missing O atom with S added, near the boundary of amorphous Al2O3 on amorphous InGaZnO4, 0.4 Å into the amorphous Al2O3 from interface 2 | DFT (r2SCAN) (remark: one site in one model; a nearby site is lower; a lower state of another sort isn't counted; includes a wider rearrangement of the stack; not checked against measurements) | binding energy (positive if bound) relative to a free S atom (charge +1 before and after): 3.01 eV
missing O atom with S added, near the boundary of amorphous HfO2 on amorphous InGa3Zn2O8, 0.2 Å into the amorphous HfO2 from interface 1 | hybrid DFT (HSE06) (remark: one site in one model; includes a wider rearrangement of the stack; a lower structure may be missing; not checked against measurements) | binding energy (positive if bound) relative to a free S atom (charge +2 before and after): 1.95 eV | binding energy (positive if bound) relative to a free S atom (Fermi level at the VBM of amorphous InGa3Zn2O8): 7.54 eV | binding energy (positive if bound) relative to a free S atom (Fermi level at mid-gap of amorphous InGa3Zn2O8): 4.68 eV | binding energy (positive if bound) relative to a free S atom (Fermi level at the CBM of amorphous InGa3Zn2O8): 2.30 eV
missing O atom with S added, near the boundary of amorphous HfO2 on amorphous In2O3, 0.6 Å into the amorphous In2O3 from interface 1 | hybrid DFT (HSE06) (remark: one site in one model; a lower structure may be missing; the passivant doesn't stay bonded at the defect; not checked against measurements) | binding energy (positive if bound) relative to a free S atom (Fermi level at the VBM of amorphous In2O3): 5.80 eV | binding energy (positive if bound) relative to a free S atom (Fermi level at mid-gap of amorphous In2O3): 3.76 eV
missing O atom with S added, near the boundary of amorphous HfO2 on amorphous In3GaZn2O8, 0.1 Å into the amorphous HfO2 from interface 1 | hybrid DFT (HSE06) (remark: one site in one model; a lower structure may be missing; includes a wider rearrangement of the stack; not checked against measurements) | binding energy (positive if bound) relative to a free S atom (charge +2 before and after): 1.17 eV | binding energy (positive if bound) relative to a free S atom (Fermi level at the VBM of amorphous In3GaZn2O8): 4.19 eV | binding energy (positive if bound) relative to a free S atom (Fermi level at mid-gap of amorphous In3GaZn2O8): 1.93 eV
Si dangling bond (backed by three N) with added S near the interface of SiO2 on Si3N4, 2.0 Å into the amorphous Si3N4 from interface 1 | hybrid DFT (HSE06) (remark: one site in one model; the site was built around H, so may be tight; a lower structure may be missing; not checked against measurements) | binding energy (positive if bound) relative to a free S atom (charge 0 before and after): 3.71 eV | binding energy (positive if bound) relative to a free S atom (charge -1 before and after): 4.99 eV | binding energy (positive if bound) relative to a free S atom (Fermi level at mid-gap of amorphous Si3N4): 4.43 eV | binding energy (positive if bound) relative to a free S atom (Fermi level at the CBM of amorphous Si3N4): 4.99 eV
V_O with added S near the a-SiO2/a-InGaZnO4 interface (model 2), 1.3 Å into the amorphous InGaZnO4 from interface 2 | HISS (remark: one site in one model; not checked against measurements) | binding energy (positive if bound) relative to a free S atom (charge 0 before and after): 4.42 eV | binding energy (positive if bound) relative to a free S atom (Fermi level at the CBM of amorphous InGaZnO4): 4.42 eV
missing O atom with S added, near the boundary of amorphous HfO2 on amorphous InGaZn4O7, 0.2 Å into the amorphous HfO2 from interface 1 | DFT (r2SCAN) (remark: one site in one model; the defect moves or rebonds away from this site; a lower structure may be missing; includes a wider rearrangement of the stack; not checked against measurements) | binding energy (positive if bound) relative to a free S atom (charge +2 before and after): 1.00 eV | binding energy (positive if bound) relative to a free S atom (Fermi level at the VBM of amorphous InGaZn4O7): 4.05 eV | binding energy (positive if bound) relative to a free S atom (Fermi level at mid-gap of amorphous InGaZn4O7): 2.73 eV | binding energy (positive if bound) relative to a free S atom (Fermi level at the CBM of amorphous InGaZn4O7): 1.41 eV
SiO2 on (001)-oriented Si, Si dangling bond (backed by three Si, a model of the Pb1 centre) with added S near the interface, 0.7 Å into the Si from interface 2 | HISS (remark: one site in one model; the site was built around H, so may be tight; a lower structure may be missing; not checked against measurements) | binding energy (positive if bound) relative to a free S atom (charge -1 before and after): 3.63 eV | binding energy (positive if bound) relative to a free S atom (Fermi level at the CBM of Si): 3.63 eV
a Si dangling bond (backed by two Ge and one O) with added S near the interface of HfO2/SiO2 on Si0.75Ge0.25(001) strained to Si, 0.4 Å into the Si0.75Ge0.25 from interface 4, the lower (001) face of Si0.75Ge0.25 against SiO2 | hybrid DFT (HSE06) (remark: one site in one model; the site was built around H, so may be tight; a lower structure may be missing; not checked against measurements) | binding energy (positive if bound) relative to a free S atom (charge 0 before and after): 3.97 eV | binding energy (positive if bound) relative to a free S atom (charge -1 before and after): 4.65 eV | binding energy (positive if bound) relative to a free S atom (Fermi level at the VBM of Si0.75Ge0.25): 3.97 eV | binding energy (positive if bound) relative to a free S atom (Fermi level at mid-gap of Si0.75Ge0.25): 4.41 eV | binding energy (positive if bound) relative to a free S atom (Fermi level at the CBM of Si0.75Ge0.25): 4.65 eV
an O vacancy with added S near the interface of amorphous Al2O3 on amorphous InGaZn4O7, 0.2 Å into the amorphous Al2O3 from interface 1 | hybrid DFT (HSE06) (remark: one site in one model; a nearby site is lower; a lower state of another sort isn't counted; a lower structure may be missing; includes a wider rearrangement of the stack; not checked against measurements) | binding energy (positive if bound) relative to a free S atom (Fermi level at the VBM of amorphous InGaZn4O7): 4.56 eV
missing O atom with S added, near the boundary of amorphous Al2O3 on amorphous In3GaZn2O8, 0.4 Å into the amorphous In3GaZn2O8 from interface 1 | HISS (remark: one site in one model; a lower structure may be missing; includes a wider rearrangement of the stack; not checked against measurements) | binding energy (positive if bound) relative to a free S atom (charge +2 before and after): 2.20 eV